First-principles data

1. InGaZnO4 quenched into the amorphous state at 270 K ps⁻¹, Ga atom (bonded to 5 O at 1.86 to 2.19 Å), no defects, quench #2: r²SCAN with semicore states (remark: such values missed their lab check; a learned potential made the glass) quadrupole coupling C_Q of ⁷¹Ga 22.2 MHz